Compound, Case, Functional, Remark, Ag 3d5/2 core-level binding energy relative to E_F (calibrated against one experimental peak) [eV], Ag 3d5/2 CLS relative to the substrate component [eV]
bare Ag(111) slab, "surface Ag atom (bonded to 9 Ag, and to Mo of the adsorbate; 0.2 Å below the adsorbate-free surface's top heavy atom) beside the adsorbed product of the step MoCl5 → MoCl4* + Cl*, surface coverage 0.87 nm⁻²", RPBE ΔSCF on r2SCAN+rVV10 geometries, "its lab check passed, but had no case like this; may be in another magnetic state; the product may have lower forms", 367.34, -0.97